First-principles data

Task: estimate the HSE06 result for the random-alloy phase of Sc0.75Bi0.25VO4 (space group No. 141).
Answer: computed electronic band gap E_g with SOC included 3.77 eV

Q: What does r2SCAN+rVV10 give for a (100) slab of La6P2Se3S (space group No. 12) (La2SeS-terminated, with La2PSe beneath)?
A: The electron work function is 2.19 eV.

Task: estimate the r2SCAN on a learned potential's paths result for silver diffusion via vacancies in epsilon-Ag3Sn (path: the easiest that leads in all three directions).
Answer: migration energy for three-dimensional diffusion 0.55 eV

Task: estimate the r2SCAN with HSE06 band edges result for sodium-site magnesium in NaSn2(PO4)3 (space group No. 167) (under the most favorable growth conditions for the defect).
Answer: midgap formation energy 0.56 eV

Task: estimate the r2SCAN result for a (210) slab of Mg2Ir5AlB2 (space group No. 127) (Mg-terminated, with 2 Ir (out of Ir3Al) and Mg beneath).
Answer: electron work function 4.61 eV

Task: estimate the r2SCAN result for indium interstitial migration in zincblende cadmium(II) telluride (+1 charge state).
Answer: ΔE_m for 3D migration 0.80 eV

Task: estimate the r2SCAN result for dilute nitrogen-site oxygen in AlTi3N4 (space group No. 221).
Answer: solution energy at the solubility limit 0.69 eV and solute misfit volume 1.0 Å³ per solute atom

Q: What does HSE06 give for a vacancy–vacancy defect pair (V_Si–V_O) in alpha-quartz silicon(IV) oxide (remark: v_O–v_Si(-2) may not be converged; the host may rearrange around v_Si(-2))?
A: The binding energy (positive if bound) for V_O^0 + V_Si^2- -> (V_O-V_Si)^2- is 5.70 eV.

Q: What does r2SCAN+rVV10 with HSE06 band edges give for sulfur-site fluorine in Mg2Ga2SeS4 (space group No. 164) (2d (1/3, 2/3, z) with z = 0.81, growth limit where the defect's ΔH_f is lowest)?
A: The charge-state +1 formation energy (E_F at the VB maximum) is 0.87 eV, the charge-state 0 formation energy (E_F at the VB maximum) is 1.28 eV and the charge-state -1 formation energy (E_F at the VB maximum) is 2.09 eV.

Task: estimate the r2SCAN result for a (100) slab of FeCo5Al6 (space group No. 65) (FeCo5Al6-terminated, with FeCo5Al6 beneath).
Answer: electron work function 4.83 eV

Q: What does r2SCAN+U give for a (110) slab of BiMnGeO5 (space group No. 15) (O-terminated, with GeO beneath)?
A: The E_SS − E_V (filled surface states) is 0.16 eV, the depth of empty surface states below the conduction band minimum is 0.34 eV and the direction-averaged surface stress (tensile positive) is 3.0 N/m.

Task: estimate the r2SCAN with HSE06 band edges result for Ge vacancy in BaCu2GeS4 (space group P3121) (remark: further charges may be stable).
Answer: number of unpaired electrons (q = +1) 1, number of unpaired electrons (q = 0) 0.00, number of unpaired electrons (q = -2) 0.00, number of unpaired electrons (q = -3) 1 and number of unpaired electrons (q = -4) 0.00